Computed values

Within GFN1-xTB (tight binding), Ge3Si in P63mc (+1.5% shear strain between [0001] and [1-100]) is found to have a lowest zone-center optical phonon frequency (negative if imaginary) of 43.64 cm⁻¹. Mo3ReS7Se in P3m1 ((0001)-plane biaxial strain: -1%) was studied in PBE+D3(BJ), where its DOS near E_F (about ±0.4 eV) equals 0.268 states/eV per atom, its highest spin moment of any atom equals 0.051 μ_B, its strain energy equals 2.527 meV atom⁻¹, its mean in-plane stress σ_∥ (positive = tensile) equals -1.891 GPa and its spin polarisation in the vicinity of the Fermi level equals 4.94 %. Within DFT-PBE, MnFeNi6 in P4/mmm (under uniaxial strain of +1.6% in the [001] direction) is found to have a cell parameter a of 3.539 angstrom, a c lattice constant of 7.229 angstrom, a volumetric mass density of 8.489 g/cc, a mean distance to the closest neighbouring atom of 2.503 angstrom, a distance from nickel to the closest atom in its first coordination shell of 2.503 angstrom and a distance from Ni to its farthest first-shell neighbor of 2.552 angstrom. GeC4 in R3m was studied in DFT-PBE, where its volume equals 8 Å^3/atom. GaAlSb2 in P-4m2 was studied in DFT (r2SCAN), where its lowest zone-center optical phonon frequency (negative if imaginary) equals 64.71 cm⁻¹. Within DFT-PBEsol, PtCu2Al3 in P4/mmm (sheared by +1.12% between the [001] and [100] axes) is found to have a calculated E_gap of 0.0 eV. PbCdSeTe in R3m (+3% axial strain along [11-20] at fixed cross-section) was studied in hybrid DFT (HSE06), where its calculated E_gap equals 0.6 eV. Within optB88-vdW, GeSc4Te7 in P-3m1 is found to have a CBM effective mass of 0.75 m0. ordered RuGe0.25Si0.75 in R3 was studied in vdW-DF-C09, where its formation enthalpy equals -0.5 eV/atom. Within DFT-PBEsol, Al2ZrO5 in Cmcm ((001)-plane biaxial strain: +2%) is found to have a direction-averaged hole mass m_h (harmonic mean) of 1.097 m0, a strain energy of 8.234 meV atom⁻¹ and a mean in-plane stress σ_∥ (positive = tensile) of 5.859 GPa. Within MACE-MPA-0 (machine-learned potential), NaAgSe in P4/nmm is found to have a formation enthalpy of -0.6 eV/atom. Within HSE06@PBE, scotlandite (PbSO3) (remark: doubtful: the step to a band edge, which was taken from another method's bands, may not hold here) is found to have a calculated E_gap of 4.4 eV. Within rSCAN, hcp Ag (remark: doubtful: it includes the strain energy of another functional's geometry) is found to have a total energy with respect to the face-centered cubic phase of -0.58 meV atom⁻¹. half-Heusler MnPtSb was studied in DFT (r2SCAN), where its lowest zone-center optical phonon frequency (negative if imaginary) equals 162.7 cm⁻¹. TiTaO4 in Cmmm was studied in DFT-PBEsol, where its DOS near E_F (about ±0.2 eV) equals 0.538 states/eV per atom and its spin polarisation in the vicinity of the Fermi level equals 37.80 %. Within hybrid DFT (HSE06), La2AlTaO7 in Cmmm is found to have a calculated direct band gap of 2.012 eV.